First-principles data

trigonal Pt2Rh(0001) surface [No. 164], 6.8 Å thick by PBEsol (remark: doubtful: it includes the strain energy of another functional's geometry) → surface energy 1.83 J/m^2
FeB-type HfSi(001) surface, 5.2 Å thick by PBE → surface energy 2.30 J/m^2